{"formula": "Fe4C2AsSe", "sg": "P-6m2", "xc": "PBEsol", "enthalpy of formation [eV atom⁻¹]": 0.07}